Relaxed structures from a DFT study of the aqueous oxidation of the Si-Si bond of Si(SiH3)(OH)2-SiH3 (a cluster model of silicon) by H2SO5; 3 further explicit waters, its parts already together, one-step oxidation

They can include metastable forms and fragments. Learned potentials proposed many of the starting structures.

The reactants' complex (16 H, 10 O, 1 S and 3 Si atoms, singlet), relaxed in B3LYP-D4 in a continuum of water:
30
pbc="F F F"
O -0.996 -0.252 -1.366
Si -2.02 -0.912 -0.129
O -3.054 -1.947 -0.894
Si -3.355 0.864 0.642
Si -0.644 -2.069 1.392
O 0.316 1.378 1.045
O 0.499 2.744 0.628
S 0.546 2.823 -1.02
O -0.743 2.279 -1.473
O 0.687 4.243 -1.21
O 1.67 2.001 -1.437
O 3.127 -1.651 0.19
O 1.385 -0.744 -1.829
O 2.763 0.651 1.602
H -0.941 0.769 -1.464
H -2.754 -2.832 -1.159
H -4.424 0.279 1.489
H -3.968 1.553 -0.522
H -2.559 1.826 1.438
H 0.225 -1.134 2.143
H 0.194 -3.049 0.653
H -1.528 -2.796 2.338
H 1.264 1.095 1.271
H -0.011 -0.601 -1.581
H 2.495 -1.473 -0.539
H 2.789 -2.447 0.627
H 1.565 -1.063 -2.729
H 1.665 0.202 -1.809
H 2.877 0.481 2.549
H 2.928 -0.219 1.155
